Simulation summary

With r²SCAN+rVV10, we obtain for Li6AgPdGa4Al6 (P-62m, No. 189) a density of states within about 0.4 eV of the Fermi energy of 0.269 states/eV per atom and a mixing energy relative to Li3PdGa2Al3 and Li3AgGa2Al3 in the P-62m structure of 0.545 meV per atom. With MS0, we obtain for the V_{Mg}^{0} defect (next to 1 Ir, 3 Mg and 3 Pd) in Mg6IrPd2 (P-3m1, No. 164) (36 atoms per supercell) a density of states within about 0.4 eV of the Fermi energy of 0.390 states/eV per atom. Calculations on A15 Nb3Ir with rev-vdW-DF2 yield a density of states within about 0.4 eV of the Fermi energy of 0.773 states/eV per atom. Calculations on the V_{Ni}^{0} defect in LaNi2GeN (C2/c, No. 15) (30 atoms per supercell) with r²SCAN+rVV10 yield a density of states within about 0.4 eV of the Fermi energy of 0.605 states/eV per atom. Calculations on the Ir_{Mg}^{0} defect (next to 2 Ir and 7 Mg) in Mg6Ir (Cmcm, No. 63) (42 atoms per supercell) with r2SCAN yield a density of states within about 0.4 eV of the Fermi energy of 0.432 states/eV per atom. With r²SCAN+SOC, we obtain for the Sn_{V} defect in V2MoIr (Fm-3m, No. 225) (1-in-16 replacement) a density of states within about 0.4 eV of the Fermi energy of 0.982 states/eV per atom. With GFN1-xTB (tight binding), we obtain for the N_{i}^{0} defect in Pt3Se4 (R-3m, No. 166) (28 atoms per supercell) a density of states within about 0.4 eV of the Fermi energy of 0.434 states/eV per atom. With SG4, we obtain for Nb3W9S17ClTe6 (P31m, No. 157) a density of states within about 0.4 eV of the Fermi energy of 0.229 states/eV per atom. With PBEsol, we obtain for YZr3C2S2 (P3m1, No. 156) a density of states within about 0.4 eV of the Fermi energy of 0.303 states/eV per atom. With HSE06, we obtain for the Mn_{Ru} defect (site 2 of 2) in Mg3RuO6 (R-3, No. 148) (1-in-4 replacement) (remark: doubtful: the average over energy may be far from the value at the Fermi level itself, and can even change the other way) a density of states within about 0.4 eV of the Fermi energy of 0.135 states/eV per atom. Calculations on Ca9In3N2 (P-3m1, No. 164) with PBEsol yield a density of states within about 0.4 eV of the Fermi energy of 0.748 states/eV per atom. With PBEsol, we obtain for Pd7ZnSb2As2 (I4/mmm) a density of states within about 0.4 eV of the Fermi energy of 0.456 states/eV per atom. With HSE06, we obtain for the B_{C} defect (site 2 of 3) in NbSi4C5 (I-4m2, No. 119) (1-in-25 replacement) a density of states within about 0.4 eV of the Fermi energy of 0.200 states/eV per atom. With HSE06, we obtain for the V_{Fe}^{0} defect in FeBiO4 (Cmmm, No. 65) (24 atoms per supercell) a density of states within about 0.4 eV of the Fermi energy of 0.068 states/eV per atom, a spin polarization near the Fermi level of 83.67 %, a total magnetization of the cell of 11.99 Bohr magnetons and a maximum site-projected spin moment of 4.186 Bohr magnetons. Calculations on Rh3Bi2S2 (R-3m, No. 166) with HSE06 yield a density of states within about 0.4 eV of the Fermi energy of 0.472 states/eV per atom. Calculations on a neutral Ag vacancy (site 1 of 3) in MgPd6Ag5 (C2/m) (36-atom cell) with r2SCAN yield a density of states within about 0.4 eV of the Fermi energy of 0.433 states/eV per atom. Calculations on a sheet of Hf2TaSSe5 with r2SCAN (remark: doubtful) yield a density of states within about 0.4 eV of the Fermi energy of 0.373 states/eV per atom. Calculations on Zr2CuAs4 (P-4m2, No. 115) with r²SCAN+rVV10+SOC yield a density of states within about 0.4 eV of the Fermi energy of 0.235 states/eV per atom. With r2SCAN, we obtain for the Pb_{Al} defect (site 3 of 3) in HfNi4Al3 (P4/mmm, No. 123) (1-in-12 replacement) a density of states within about 0.4 eV of the Fermi energy of 0.501 states/eV per atom. With PBEsol, we obtain for the Ca_{i}^{0} defect in Ca2MgPd3Sb4 (P-4m2, No. 115) (30 atoms per supercell) a density of states within about 0.4 eV of the Fermi energy of 0.329 states/eV per atom. With PBEsol+D3(BJ), we obtain for L12 TaRh3 a density of states within about 0.4 eV of the Fermi energy of 0.571 states/eV per atom. Calculations on Ti2TaNbO8 (Cm, No. 8) with HSE06 (remark: doubtful: the run may have ended in a false, metastable or unconverged electronic or spin state) yield a density of states within about 0.4 eV of the Fermi energy of 0.181 states/eV per atom. Calculations on Al substituting for Ge in α-ThSi2-type LaGe2 (I41/amd) (1 in 20) with LDA yield a density of states within about 0.4 eV of the Fermi energy of 0.408 states/eV per atom. Calculations on Li substituting for Co in MnCo2Ge (Fm-3m) (1 in 16) with PBEsol yield a density of states within about 0.4 eV of the Fermi energy of 0.414 states/eV per atom, a total magnetization of the cell of 38 Bohr magnetons and a maximum site-projected spin moment of 3.026 Bohr magnetons. Calculations on the Mg_{Pd}^{0} defect (12-fold site) in MgPd5Ga (P4/mmm, No. 123) (28 atoms per supercell) with r²SCAN+D3(BJ) yield a density of states within about 0.4 eV of the Fermi energy of 0.403 states/eV per atom. With HISS, we obtain for the Ti_{i}^{0} defect in Ti3Bi (C2, No. 5) (32 atoms per supercell) a density of states within about 0.4 eV of the Fermi energy of 0.562 states/eV per atom. With PBEsol, we obtain for the N_{C} defect (next to 2 Ge and 2 Sn) in ordered Sn0.5Ge2.5C (Cm, No. 8) (1-in-8 replacement) (remark: doubtful: it relaxed to a cell whose proportions differ from the given one's by over 8%) a density of states within about 0.4 eV of the Fermi energy of 0.144 states/eV per atom. With vdW-DF3-opt1, we obtain for TaNbCo3Cu (R3m, No. 160) a density of states within about 0.4 eV of the Fermi energy of 1.346 states/eV per atom. In the lab, FePt3 (Pm-3m) shows an ordered moment of 3.3 μB (for Fe). Calculations on FePt3 (P63/mmc, No. 194) with HISS yield a density of states within about 0.4 eV of the Fermi energy of 0.285 states/eV per atom and a maximum site-projected spin moment of 3.897 Bohr magnetons. With r2SCAN, we obtain for Ta2W3C5 (P-6m2, No. 187) a density of states within about 0.4 eV of the Fermi energy of 0.400 states/eV per atom. Calculations on the Au_{Ag} defect in HfZrAg (P4/nmm, No. 129) (1-in-8 replacement) with BEEF-vdW yield a density of states within about 0.4 eV of the Fermi energy of 0.952 states/eV per atom. With r2SCAN, we obtain for La2Au3Cu (Pmm2, No. 25) a density of states within about 0.4 eV of the Fermi energy of 0.666 states/eV per atom.